First-principles data

Calculations on the CaCuO2 (001) surface (space group Cmcm) (d_slab = 3.8 Å) with r²SCAN+D3(BJ)-ATM yield an E_vac − E_CBM of 4.15 eV.

Calculations on a substitutional Hf impurity at the Ti site (Hf_{Ti}) (next to 2 Ge, 2 Mo, 3 Si and 4 Ti) in Ti5Mo5Ge3Si3 (space group Cm) (1/10 substitution) with r²SCAN yield a DOS within ~0.4 eV of E_F of 0.526 states/eV per atom.

With r²SCAN, we obtain for a substitutional Cl impurity at the Se site (Cl_{Se}) (site 3 of 3) in MgCd3Se3Te (space group P3m1) (1/12 substitution) a unit-cell edge length a of 4.414 Å, a unit cell dimension c of 14.31 Å, an average of the 4 shortest interatomic distances from the doping site of 2.813 Å and a volume change per atom of 1.234 %.

Calculations on a (100)-cut slab of BaCuSF (thickness ≈ 8 Å) with r²SCAN yield an E_vac − E_CBM of 1.54 eV.

Calculations on the Sr2ZnPBi (100) surface (space group Cmc21) (d_slab = 8.8 Å) with LDA yield an E_vac − E_CBM of 3.21 eV.

With r²SCAN, we obtain for Hg substituting for In in L12 Pt3In (space group Pm-3m) (1 in 8) a DOS within ~0.4 eV of E_F of 0.705 states/eV per atom.

Calculations on MgHf4InN2 (space group P-6m2) with MS1 yield a DOS within ~0.4 eV of E_F of 0.406 states/eV per atom.

Calculations on a 2D form of CdSnSCl2 (space group Cmcm) (1L) with r²SCAN+rVV10 yield a cleaving energy of 0.39 J m-2.

Calculations on a substitutional Ru impurity at the Ga site (Ru_{Ga}) in rock-salt GaN (space group Fm-3m) (1/16 substitution) with TM yield a computed widest band gap in the vicinity of the Fermi level of 0.210 eV and a computed E_LUMO − E_HOMO of 0.000 eV. In the lab, undoped GaN (hexagonal (C6v)) shows a band gap of 3.5 eV (single crystal, direct).

With r²SCAN, we obtain for Zn substituting for Sc in rock-salt ScS (space group Fm-3m) (12.5% Zn) a unit-cell edge length a of 5.215 Å, an average of the 6 shortest interatomic distances from the doping site of 2.564 Å and a volume change per atom of 0.364 %.

With WC, we obtain for Ca substituting for Sr in Sr4SbAs (space group P4/mmm) (1 in 16) a DOS within ~0.4 eV of E_F of 0.940 states/eV per atom.

With r²SCAN, we obtain for the BaSnS3 (010) surface (space group Pnma) (d_slab = 7.9 Å) a surface energy of 0.42 J m-2.

With r²SCAN, we obtain for the (10-10) surface of LaRuIn (space group P-62m) (19.3 Å film) an electron work function of 2.55 eV.

Calculations on a substitutional As impurity at the N site (As_{N}) (site 2 of 2) in Nb2CN (space group P-6m2) (1/12 substitution) with HSE06 (remark: doubtful: it includes the strain energy of another functional's geometry) yield a substitution energy of 4.32 eV.

With r²SCAN, we obtain for a neutral Al antisite on the In site (Al_{In}) in InAlNSb (space group P3m1) (36-atom host supercell, chemical potentials taken from the elemental phases) an E_form of -0.89 eV.

With r²SCAN, we obtain for a substitutional Ga impurity at the Si site (Ga_{Si}) in Pd3Ni3GeSi2 (space group P31m) (1/6 substitution) (remark: doubtful: it includes the strain energy of another functional's geometry) a substitution energy of 0.20 eV.